Simulation summary

At the DD-PBE0 level, Cl_O in low-density a-InGaZnO₄ (4.75 g/cm³) (O site with d(O–Zn) = 2.06 Å and d(O–In) = 2.07, 2.09 Å in the defect-free cell) (remark: a learned potential made the glass; not checked against measurements; one site in one model; includes a lasting rearrangement of the glass) shows a Fermi level, counted upwards from the conduction band minimum, at which the ion takes two electrons and parts into a neutral O vacancy and a distant ion (charge +1) of -1.26 eV.